Computed values

compound & symmetry & system & measured & method & remark & result \\
\hline
LiNiH2 & R-3m & - & - & r2SCAN & - & total magnetic moment per atom 0.00 μB per atom \\
BeBaSiO4 & P63, #173 & - & - & r2SCAN & - & volume per atom 13.0 Å³/atom \\
Ni2(PO4)F & P-1 & - & - & r2SCAN+U & - & maximum on-site magnetic moment 1.72 Bohr magnetons; magnetic polarization J 0.00 T; energy by which FM order is favored over the best competing order -5 meV per magnetic atom \\
BaMgMnBi2 & P4/nmm & - & - & r2SCAN & - & formation energy -0.65 eV/atom \\
calcium platinum oxide Ca4PtO6 & R-3c, #167 & - & - & r2SCAN & - & total magnetic moment per atom 0.00 μB per atom \\
GaVO4 & Imma & - & - & r2SCAN & - & total magnetic moment per atom 0.00 μB per atom \\
strontium manganese fluoride SrMnF6 & Fm-3m, #225 & - & - & r2SCAN+U & - & formation energy -3.21 eV/atom \\
sodium gold hydride Na2AuH3 & Immm, #71 & - & - & r2SCAN & - & total magnetic moment per atom 0.00 μB per atom \\
lanthanum palladium arsenide LaPd5As3 & Cmcm, #63 & - & - & r2SCAN & - & density 9.05 g/cc; cohesive energy 4.35 eV/atom; Fermi-level density of states 0.613 per eV per atom \\
Hf2Mn3Fe & P63/mmc & - & - & r2SCAN & - & density 10.43 g/cc; cohesive energy 4.65 eV/atom; Fermi-level density of states 0.688 per eV per atom \\
V2B3 & Cmcm & - & - & PBE & - & shear elastic modulus 239.6 GPa; E 560 GPa \\
ThPaO2Cl5 & Cmcm & no spin & - & r2SCAN & - & density 4.35 g/cc; cohesive energy 5.62 eV/atom \\
As3PO2S4 & P21/m, #11 & - & - & r2SCAN+D4 & - & density 3.04 g/cc; formation energy with respect to competing phases 99 meV per atom \\
iron germanide Fe2Ge & Cmcm, #63 & - & - & r2SCAN & the magnetic order is undecided & maximum on-site magnetic moment 2.78 Bohr magnetons; magnetic polarization J 0.00 T; magnitude of the spin polarisation P at the Fermi energy 0.0 %; energy by which FM order is favored over the best competing order -1 meV per magnetic atom \\
tantalum iron iridium antimonide Ta5Fe3Ir2Sb5 & Imm2, #44 & - & - & PBE & - & density 12.21 g/cc; formation energy with respect to competing phases 108 meV per atom; cohesive energy 5.81 eV/atom; Fermi-level density of states 0.93 per eV per atom \\
Zr2BiSb3 & P21/m & - & - & r2SCAN & - & formation energy -0.54 eV/atom \\
barium zinc antimonide BaZnSb2 & I4/mmm, #139 & - & - & r2SCAN & - & formation energy -0.74 eV/atom \\
ThGeTe & Pnma, #62 & - & ThGeTe (tetragonal): density = 8.97 g/cm³ (powder, X-ray density) & r2SCAN+rVV10 & - & density 8.76 g/cc; formation energy with respect to competing phases 18 meV per atom; cohesive energy 5.44 eV/atom; Fermi-level density of states 0.08 per eV per atom \\
hafnium cobalt boride Hf3CoB3 & Cmcm, #63 & - & - & r2SCAN & - & density 12.09 g/cc; formation energy with respect to competing phases 151 meV per atom; cohesive energy 6.71 eV/atom; Fermi-level density of states 0.46 per eV per atom \\
HgSiO2 & Fd-3m, #227 & - & - & HSE06 & - & calculated direct band gap 2.22 eV \\
intermetallic Ti3NbAl2 & I4/mmm, #139 & (110) surface plane & - & r2SCAN & - & surface energy 2.25 J/m² \\
cesium sodium tin selenide CsNaSn2Se5 & C2, #5 & - & - & r2SCAN+rVV10 & - & density 4.78 g/cc; cohesive energy 3.29 eV/atom \\
TiLaN2F & Cc, #9 & - & - & r2SCANh & - & volume per atom 13.0 Å³/atom \\
chalcopyrite InAuTe2 & - & - & - & HSE06+D3 & - & volume per atom 31.6 Å³/atom \\